Q: What does PBEsol give for a neutral vacant As site (Va$_{As}$) (next to 3 Al and 1 Ga) in Al2 As2 Ga1 P1 in P3m1 (24 atoms per supercell)?
A: The average outward breathing displacement of the defect's nearest neighbours is -0.213 Å and the maximum host-atom displacement is 0.618 Å.

Q: What does PET-OMat-S (machine-learned potential) give for As substituting for Si (site 3 of 11) in GeSi11 in P3m1 (1 in 33)?
A: The ΔE$_{sub}$ is 0.4 eV.

Q: What does MACE-MPA-0 (machine-learned potential) give for Al1 C1 Cr1 Ti1 in P$\bar{3}$m1?
A: The Voigt–Reuss–Hill shear modulus is 113.7 GPa, the isotropic Young's modulus in the Voigt–Reuss–Hill (VRH) scheme is 282.7 GPa, the elastic tensor component C$_{11}$ is 309.9 GPa, the elastic tensor component C$_{12}$ is 103.9 GPa, the elastic tensor component C$_{13}$ is 108.5 GPa and the elastic tensor component C$_{33}$ is 403.4 GPa.

Task: estimate the PBE result for a (001)-oriented O4 Sn1 Zr1 surface in I4$_{1}$/amd (film 5.2 angstroms in thickness).
Answer: E$_{surf}$ 1.8 J/m^2

Task: estimate the r2SCAN result for a (100)-oriented α-TiO surface in C2/m (film 16.7 angstroms in thickness).
Answer: calculated VBM–CBM gap 0.0 eV

Task: estimate the LDA result for hcp Re in P63/mmc.
Answer: mean density of states in a window of roughly ±0.4 eV centred on E$_{F}$ 0.833 states/eV per atom

Task: estimate the PBE+D3(BJ) result for a (110)-oriented B1 BaS surface (film 11.2 angstroms in thickness).
Answer: ionization potential 3.7 eV
When BaS (cubic, Fm-3m) is measured, the ionisation energy is 4.9 eV (298 K, photoelectric threshold).

Task: estimate the PET-OMAD-S (machine-learned potential) result for a two-dimensional (2D) nanosheet of Br1 C4 I3 Y4.
Answer: mixing energy relative to isostructural YCBr and YCI sheets 1.039 meV/atom